compound & system & theory & remark & bond length d(O-Si) [angstrom] & r(O_surf–In_ads) [angstrom] \\
\hline
α-cristobalite SiO2(101) with 4.9 single silanols per nm² & surface O atom (bonded to Si, and to In of the adsorbate; 0.5 Å below the adsorbate-free surface's top heavy atom) beside the adsorbed product of the step In-O-H* + Hf(NMe2)4 → In-O-Hf(NMe2)3* + HNMe2 (earlier: InMe3 binds at O-H and loses Me as CH4, then H2O replaces the grafted group's Me with OH, releasing CH4 (twice)), coverage 0.61 per nm² & r²SCAN+rVV10 & the product may have lower forms & 1.58 & 2.00 \\